Calculated properties

Calculations on CaCdAsH (No. 123) (1/1 superlattice) with LDA (VWN) yield a DOS within ~0.4 eV of E_F of 0.137 states/eV per atom.
In the lab, AlSb (F-43m) shows a formation enthalpy of -50.2 kJ/mol, or -0.26 eV/atom (zincblende, 300 K). With DFT (r2SCAN), we obtain for cubic AlSb a ΔH_f of -0.3 eV atom⁻¹.
With DFT (PBEsol), we obtain for ordered In0.5Ga0.25Al0.25As (No. 115) (remark: doubtful: the gap is so narrow that the bands may be inverted) an average electron effective mass of 0.02 m₀.
With DFT (r2SCAN), we obtain for ordered NiSb0.25P0.25As0.5 (No. 25) (1/1 superlattice) a calculated energy band gap of 0.0 eV.
With PBE+D3(BJ), we obtain for a 2D sheet of TaS2 (bilayer, 0° twist, S atop Ta) an E_vac − E_F of 5.9 eV.
With revPBE, we obtain for α-Ti (No. 194) a DOS within ~0.4 eV of E_F of 1.274 states/eV per atom.
Calculations on ordered Cd0.25Hg0.25Zn0.5Se0.5Te0.5 (No. 25) (2/2 superlattice) with Stillinger-Weber (force field) yield a cell volume per atom of 28 Å3/atom.
Calculations on TaNbN2 (P-6m2) with DFT (LDA) (remark: doubtful: it includes the strain energy of another functional's geometry) yield a ΔH_f of -1.6 eV atom⁻¹.
With PBE+D3, we obtain for a 2D sheet of InSe (bilayer, parallel stacking, Se above a hollow site) an electron affinity χ of 4.6 eV.
Calculations on NbWRe (Cmmm) (1 + 1 superlattice) with DFT (r2SCAN) yield a ΔH_f of -0.1 eV atom⁻¹.
With DFT (PBEsol), we obtain for PtAs2 (No. 15) a mean bond length at the Pt site for 4-fold coordination of 2.422 Å.
Calculations on In2BiSbS4 (No. 12) with DFT (PBEsol) yield a mean bond length at the S site for 6-fold coordination of 2.891 Å.